Computed values

orthorhombic TlCoGaO4 in Imma by HSE06 -> computed band gap 1.38 eV
monoclinic NaNdFeWO6 in P2_1 by HSE06 (remark: 4f levels left out) -> computed band gap 2.44 eV
monoclinic KScH2As2O8 in C2/c by HSE06 -> computed band gap 6.15 eV
rhombohedral Li4SmTb3Se8 in R-3m by HSE06 (remark: 4f levels left out) -> computed band gap 2.26 eV